First-principles data

According to r²SCAN+D3(BJ), C22H24O4 [P-1] has a density of 1.292 g/cm³, a mean distance to the nearest neighbour of 1.173 Å, a lattice constant a of 5.900 Å, a lattice constant b of 10.20 Å, a lattice constant c of 15.15 Å and a mean distance from the O site to its 2 nearest neighbours of 1.379 Å.
According to DFT-PBEsol, MgLa2CoO6 [R-3] (-0.8% uniaxial strain along [0001]) has a magnetic moment of 0.10 μB/atom.
At the hybrid DFT (HSE06) level, Ge₅Nb₂SiTa [C2] ((001) plane strained biaxially by +2.4%, remaining dimensions unchanged) shows a density of states within about 0.2 eV of the Fermi level of 0.318 states/eV per atom, an energy relative to the unstrained cell of 20.96 meV/atom and a mean in-plane stress, positive in tension of 8.376 GPa.
At the r²SCAN+SOC level, Si₄TaTi [P2/c] (biaxially strained by +0.75% in the (100) plane) shows a density of states within about 0.4 eV of the Fermi level of 0.277 states/eV per atom.
At the PBEsol+DMFT level, CoNi₃Pd [Imm2] (ε_[001] = +1.2%, uniaxial) shows a largest lasting moment of a d shell in the paramagnet of 1.539 μB, a largest instantaneous moment of a d shell of 1.853 μB and a mass enhancement of the quasiparticles of 3.276.
At the DFT-PBEsol level, C₃N₃Nb₂W₄ [P3m1] shows a density of states within about 0.4 eV of the Fermi level of 0.274 states/eV per atom, a shear modulus (Hill average) of 226.3 GPa, a Young's modulus (Hill average) of 564.1 GPa, an elastic constant C11 of 655.1 GPa, an elastic constant C12 of 233.9 GPa and an elastic constant C13 of 184.3 GPa.
According to r²SCAN+rVV10, As₄PbSe₇ [P3̄m1] has a volume of 23.9 Å³/atom.
According to DFT-PBEsol, AlAu₆La₂ [P3̄m1] (under uniaxial strain of +1.6% in the [0001] direction, other dimensions fixed) (remark: doubtful) has an energy relative to the unstrained cell of 2.543 meV/atom.